First-principles data

Pt$_2$Ag$_3$ in I4/mmm was studied in EAM (force field), where its lowest optical phonon at the zone centre (negative if imaginary) equals 55.62 cm⁻¹.
TiAuAl in F-43m was studied in PET-OMAD-S (machine-learned potential), where its lowest optical phonon at the zone centre (negative if imaginary) equals 227.5 cm⁻¹.
Zr$_2$RuGa$_3$ in P6$_3$/mmc was studied in DFT (PBEsol), where its lowest optical phonon at the zone centre (negative if imaginary) equals 85.50 cm⁻¹.
Within DFT (PBEsol), CaMnAsH in P4/nmm is found to have a lowest optical phonon at the zone centre (negative if imaginary) of 124.5 cm⁻¹.
Within PET-MAD-S 1.6 (machine-learned potential), Ca$_2$LaGa$_6$ in P6/mmm is found to have a lowest optical phonon at the zone centre (negative if imaginary) of -29.64 cm⁻¹.
Within DFT (PBEsol), IrPd$_2$Te$_6$ in P-31m is found to have a lowest optical phonon at the zone centre (negative if imaginary) of 81.66 cm⁻¹.
ScHfAu$_4$ in P4/mmm was studied in PET-OMAD-S (machine-learned potential), where its lowest optical phonon at the zone centre (negative if imaginary) equals 62.72 cm⁻¹.
Sc2Cu2Bi in P4/mbm was studied in DFT (PBEsol), where its lowest optical phonon at the zone centre (negative if imaginary) equals 59.29 cm⁻¹.
Ag$_2$TlAsS$_4$ in I222 was studied in DFT-LDA, where its lowest optical phonon at the zone centre (negative if imaginary) equals -25.10 cm⁻¹.
Within DFT (PBEsol), ScNi$_3$Ga$_2$ in P6$_3$/mmc is found to have a lowest optical phonon at the zone centre (negative if imaginary) of 76.70 cm⁻¹.
Within MACE-MPA-0 (machine-learned potential), MoCo5 in P-62m is found to have a lowest optical phonon at the zone centre (negative if imaginary) of 139.6 cm⁻¹.
Sc$_2$Co$_2$Si in C2/c was studied in DFT (PBEsol), where its lowest optical phonon at the zone centre (negative if imaginary) equals 125.7 cm⁻¹.
Ca$_4$PtAu in C2/c was studied in DFT (PBEsol), where its lowest optical phonon at the zone centre (negative if imaginary) equals 19.47 cm⁻¹.
Within PET-OMat-S (machine-learned potential), Sc3Rh2PdGa3 in P-62m is found to have a lowest optical phonon at the zone centre (negative if imaginary) of 91.83 cm⁻¹.
Hg2Zn3Se2Te3 in R3m was studied in PET-OMAD-S (machine-learned potential), where its lowest optical phonon at the zone centre (negative if imaginary) equals 19.25 cm⁻¹.
Within EAM (force field), Pd4Cu3Al2 in P-3m1 is found to have a lowest optical phonon at the zone centre (negative if imaginary) of 44.17 cm⁻¹.
Within SevenNet-0 (machine-learned potential), Y$_2$RhAl$_4$Ge$_2$ in I4/mmm is found to have a lowest optical phonon at the zone centre (negative if imaginary) of 60.88 cm⁻¹.
TiPd$_5$Cu$_2$ in I4/mmm was studied in DFT (PBEsol), where its lowest optical phonon at the zone centre (negative if imaginary) equals 119.4 cm⁻¹.
Within MACE-MPA-0 (machine-learned potential), CoPtCuAl5 in P4mm is found to have a lowest optical phonon at the zone centre (negative if imaginary) of 57.37 cm⁻¹.
Within MACE-MPA-0 (machine-learned potential), TiIrO$_4$ in Pmn2$_1$ is found to have a lowest optical phonon at the zone centre (negative if imaginary) of -136.9 cm⁻¹.
CaIr2Zn4 in I4/mmm was studied in DFT (PBEsol), where its lowest optical phonon at the zone centre (negative if imaginary) equals 70.69 cm⁻¹.
HfPt$_7$ in I4/mmm was studied in PET-OMat-S (machine-learned potential), where its lowest optical phonon at the zone centre (negative if imaginary) equals 76.78 cm⁻¹.
Ti$_4$WMn$_5$ in P4/mmm was studied in DFT (PBEsol), where its lowest optical phonon at the zone centre (negative if imaginary) equals 55.59 cm⁻¹.
Within PET-OMat-S (machine-learned potential), Au2CuZn4 in R-3m is found to have a lowest optical phonon at the zone centre (negative if imaginary) of 24.21 cm⁻¹.
PdNiSn in P21/m was studied in PET-OMat-S (machine-learned potential), where its lowest optical phonon at the zone centre (negative if imaginary) equals 71.02 cm⁻¹.
Within DFT (PBEsol), Sr$_5$MgIn$_4$ in P4/mmm is found to have a lowest optical phonon at the zone centre (negative if imaginary) of 36.82 cm⁻¹.
Within PET-OMat-S (machine-learned potential), BaCaCdAs$_2$ in Cmc2$_1$ is found to have a lowest optical phonon at the zone centre (negative if imaginary) of 56.08 cm⁻¹.
Within DFT (PBEsol), Ca$_2$YGa$_6$ in P6/mmm is found to have a lowest optical phonon at the zone centre (negative if imaginary) of 39.30 cm⁻¹.
Within MACE-MPA-0 (machine-learned potential), TiPt$_2$Cu in P4/mmm is found to have a lowest optical phonon at the zone centre (negative if imaginary) of 93.48 cm⁻¹.
Within PET-MAD-S 1.6 (machine-learned potential), Hf$_2$B$_3$ in Cmcm is found to have a lowest optical phonon at the zone centre (negative if imaginary) of 115.4 cm⁻¹.
Within DFT (PBEsol), Ga$_4$AlN$_3$P$_2$ in C2 is found to have a lowest optical phonon at the zone centre (negative if imaginary) of 140.5 cm⁻¹.
Within PET-OMat-S (machine-learned potential), Rh$_4$CoNi$_4$ in I4/mmm is found to have a lowest optical phonon at the zone centre (negative if imaginary) of 122.7 cm⁻¹.